The band of the Si-O stretch of OH bonded to Hf and Si (one mode per cell) at the reacting site after the step O-Hf(C5H5)(OH)2* + H2O → O-Hf(OH)3* + CpH (earlier: HfCp(NMe2)3 binds at O-H and loses NMe2 as HNMe2, then H2O replaces the grafted group's NMe2 with OH, releasing HNMe2 (twice)) on α-cristobalite SiO₂(101) with a single-silanol density of 4.9 nm⁻² (computational cell 1.6 nm² in area) was studied in r2SCAN+rVV10 (remark: not checked against measurements; the product may have lower forms), where its infrared intensity (per cell, field normal to the surface) equals 7.3 km/mol.